Calculated properties

gas-phase dissociation Fe(CO)3(py) → Fe(CO)2(py) + CO, py: pyridine by PBE0-D3(BJ)//ωB97X-D3(BJ) (remark: not checked against measurements) -> bond dissociation energy at 0 K 1.51 eV
CH3CC on Al/Cu-terminated η2-CuAl(001) (axis setting b < c < a) by r2SCAN+rVV10//rev-vdW-DF2 (remark: the same calculation in rev-vdW-DF2 missed its lab check) -> formation energy (against CH4(g) and H2(g)) 4.33 eV
clean zincblende ZnS(110), etch step COF2(g) → COF (on 1 S) + F (on 1 Zn) (COF2 breaking its C-F bond), periodic surface cell, 1.22 nm² in area by HSE06-D3(BJ)//r2SCAN+rVV10 (remark: not checked against measurements) -> adsorption energy before reaction (negative if bound) -0.49 eV, reaction energy (from the separated reactants to the product) 0.16 eV
SiH2I2 surface species on the silicon termination of C54-TiSi2(111) with CH3CH(CH3)O preadsorbed at an areal density of 4.4 nm⁻², slab area 1.36 × 10⁻¹⁴ cm² per cell by rev-vdW-DF2 (remark: the surface itself rearranges; the layer rearranges into a lower form than its reference; an adsorbed state may be short-lived; the search may have missed a lower arrangement of the layer) -> net Bader charge on the adsorbate 0.03 e, work function change on adsorption 0.00 eV, highest harmonic wavenumber of the adsorbate 2200 cm-1
SiH2Cl2 adsorbed on fluorinated bixbyite In2O3(111) with 10.1 F per nm², adsorbed as the whole molecule, 0.56 per square nanometre by r2SCAN+rVV10 (remark: one of several forms of this termination; at best metastable, as a reacted form is lower in r2SCAN+rVV10) -> shortest bond from adsorbate Cl to surface In 2.69 Å, shortest bond from adsorbate Si to surface F 1.92 Å, largest change in Si-Cl bond length on adsorption 0.130 Å, largest change in Si-H bond length on adsorption 0.012 Å
a single Re adatom on Al(111) by r2SCAN+rVV10 (remark: functionals disagree on its spin) -> distance to the nearest Al atom (at the easiest hop's saddle) 2.32 Å, height above the clean surface's outermost atom (at the easiest hop's saddle) 1.45 Å, magnitude of its Hirshfeld spin moment (at the easiest hop's saddle) 1.02 μB
gaseous InMe2(OAc), name: (acetato)dimethylindium by G0W0@ωB97X-D3(BJ)//ωB97X-D3(BJ) (remark: not checked against measurements) -> binding energy of occupied level 2 (counted from the highest, with levels of like energy grouped) 10.5 eV, binding energy of occupied level 3 (counted from the highest, with levels of like energy grouped) 10.7 eV, binding energy of occupied level 4 (counted from the highest, with levels of like energy grouped) 11.0 eV, binding energy of occupied level 5 (counted from the highest, with levels of like energy grouped) 13.2 eV, binding energy of occupied level 6 (counted from the highest, with levels of like energy grouped) 13.6 eV, binding energy of occupied level 7 (counted from the highest, with levels of like energy grouped) 14.0 eV
oxygen vacancy (V_O) in the vicinity of the Al2SiO5/GaN(0001) interface, 3.0 Å into amorphous Al2SiO5 from interface 1 (Ga face, (0001), of GaN against Al2SiO5), site bonded to 1 Al + 1 Si by HSE06 hybrid DFT (remark: one site in one model; a metastable level; this method missed its lab check; includes rebonding) -> vertical level above valence band of GaN (charge +1 to 0) 3.45 eV, relaxation energy after the vertical transition (charge +1 to 0) 1.98 eV, mass-weighted displacement ΔQ between the charge states (+1/0) 10.0 amu^½ Å
dicobalt hexacarbonyl tert-butylacetylene adsorbed on α-cristobalite SiO2(101) with 4.9 F per nm², adsorbed as the whole molecule, 0.61 per square nanometre by HSE06-D3//r2SCAN+rVV10 (remark: not checked against measurements) -> adsorption energy (negative if bound) -0.74 eV
CHN(CH)CHCHN(a) → CHN(C)CHCHN(a) + H(a) on CoSi2(110)-Co/Si by rev-vdW-DF2 (remark: not checked against measurements; the surface itself rearranges) -> reaction energy (each species adsorbed separately) 0.21 eV
hydroxylated m-HfO2(-111) with terminal and bridging OH coverages of 2.3 and 2.3 nm⁻², F atom (bonded to Si) of intact adsorbed SiF2, adsorption density 0.76 nm⁻² by r2SCAN on r2SCAN+rVV10 geometries -> Bader charge of F (ground state) -0.86 e, Bader charge of F (with the core hole, counting its charge) -0.03 e, adsorbate's gain of Bader electrons with the core hole (which overstates the charge transfer) 0.24
zincblende SiC, substitutional Li on the C site (LiC), +1 charge state with 2 unpaired spins, lithium displaced to an interstitial-like position next to its vacated site, excluding scattering by free carriers by HSE06 (partly with r2SCAN force constants) + T-matrix and Boltzmann transport (remark: the same calculation in r2SCAN missed its lab check on dopants that give free carriers; the defect's scattering is probably a little low; leaves out scattering by the defect's spin or reorientation; may not be converged in the phonon mesh; from a small supercell, whose images affect the defect strongly; rough, as a distortion around the defect is nearly unstable) -> threshold defect concentration (lowering the lattice thermal conductivity at 300 K by 10%) 4.9e+17 cm⁻³, threshold defect concentration (lowering the lattice thermal conductivity at 300 K by 50%) 1.1e+19 cm⁻³
aqueous reaction in which HO2⁻, keeping its O-O bond, cleaves the Ti-N bond of TiF3-NHTi(OH)3, modelling the oxidized surface of a nitride of Ti, 3 additional explicit waters, etchant concentration 1 mol/L, via initial coordination of the entering group to the metal by r2SCAN-D4/SMD//B3LYP-D4 (remark: this method missed its lab check; includes the metal's uptake of water; the metal may hold too few waters; forms with a further bridge, which can be much lower, were left out) -> Gibbs energy of the reactant complex relative to the separated reactants (25 °C) -135.5 kJ/mol, Gibbs energy of the first transition state relative to the separated reactants (Ti-O forms, 25 °C) -106.6 kJ/mol, Gibbs energy of the first intermediate relative to the separated reactants (with the bond whole and a new group other than water on the metal, 25 °C) -124.2 kJ/mol, Gibbs energy of the second transition state relative to the separated reactants (H transfer, 25 °C) -124.4 kJ/mol, Gibbs energy of the second intermediate relative to the separated reactants (with the bond whole and a new group other than water on the metal, 25 °C) -141.5 kJ/mol, Gibbs energy of the third transition state relative to the separated reactants (2 H transfers, 25 °C) -154.8 kJ/mol
gaseous Cr(C6H6)(CO)3⁺, doublet, cation of: (benzene)tricarbonylchromium by ωB97X-D3(BJ) -> zero-point energy 3.524 eV
slab model of the tetragonal ZrO2 (101) surface (P42/nmc, free-standing, 6 cation layers), indexed on a 3.6 × 3.6 × 5.2 Å cell, bare, doped with 1 N for O and 1 F for O per 45 Å² cell, dopants in the outermost cation layer by one-shot HSE06 on r2SCAN+rVV10 orbitals and geometries (remark: not checked against measurements) -> solution energy (taking up HF and NH3 and giving off H2O) 0.814 eV per N
amorphous GaZnO_x (Ga/Zn = 1/2), O atom (neighbours Zn at 1.90 Å (which has 4 O), Zn at 1.92 Å (4 O), Zn at 1.93 Å (4 O)), pristine, quenched model 7, 1 eV broadening, energies calibrated against the measured ZnO peak by r2SCAN with half a core hole (remark: not checked against measurements; a learned potential made the glass) -> peak cross-section of the O K-edge absorption (1st of 2 peaks) 1.03 Mb, peak cross-section of the O K-edge absorption (2nd of 2 peaks) 0.85 Mb